DFT results

compound & space group & system & functional & photon energy at which the absorption coefficient reaches 10 μm⁻¹ [eV] & reflectivity R(λ = 589 nm) [%] & refractive index at 589 nm & extinction coefficient at 589 nm & refractive index at 193 nm & extinction coefficient at 193 nm & lab value \\
\hline
orthorhombic Ca$_{3}$MgS$_{4}$ & Cmmm & - & mBJ & 4.480 & 14.04 & 2.198 & 0.000 & 2.521 & 1.203 & - \\
CuAu-ordered copper indium sulfide & - & -0.5% uniaxial strain along [110] & DFT (r2SCAN) & 1.936 & 26.18 & 2.930 & 0.658 & 2.130 & 2.017 & unstrained CuInS2 (chalcopyrite, I-42d): refractive index 2.6 \\
monoclinic Mg$_{2}$ZnCdO$_{4}$ & C2/m & - & DFT (r2SCAN) & 3.832 & 11.29 & 2.012 & 0.000 & 2.067 & 0.601 & - \\
tetragonal MgPb$_{3}$S$_{2}$SeTe & I4mm & +1.6% uniaxial strain along [110], other dimensions held & DFT (r2SCAN) & 1.804 & 42.96 & 4.541 & 1.068 & 1.307 & 1.863 & - \\
tetragonal strontium metatantalate (SrTa$_{2}$O$_{6}$) & P4/mmm & -1% biaxial strain in the (001) plane & DFT (r2SCAN) & 3.960 & 14.79 & 2.250 & 0.000 & 2.220 & 1.606 & - \\
monoclinic Gd$_{2}$TaNbO$_{8}$ & P2 & - & HSE03 & 5.641 & 14.06 & 2.200 & 0.000 & 2.948 & 0.802 & - \\
orthorhombic CsMg$_{3}$ZnPAs$_{2}$ & Pmm2 & - & QSGW & 3.246 & 23.36 & 2.871 & 0.002 & 1.562 & 2.362 & - \\
trigonal CaSn$_{2}$Se$_{3}$ & P$\bar{3}$m1 & - & mTASK & 2.406 & 33.69 & 3.758 & 0.170 & 1.009 & 1.753 & - \\
trigonal AlAsSiS & P3m1 & +1% biaxial strain in the (0001) plane, other dimensions held & LAK & 3.148 & 23.50 & 2.882 & 0.000 & 2.451 & 1.790 & - \\
tetragonal RbAgC$_{2}$ & P4$_{2}$/mmc & - & DFT (r2SCAN) & 3.232 & 11.32 & 2.014 & 0.000 & 1.587 & 0.488 & - \\
MgGa2SnO6 & R3 & - & DFT-PBEsol & 3.759 & 13.46 & 2.159 & 0.000 & 2.423 & 0.800 & - \\
C3H3BrO2 & Cmc21 & at 1 GPa & HSE06+D3 & 4.093 & 8.681 & 1.835 & 0.000 & 2.073 & 0.163 & - \\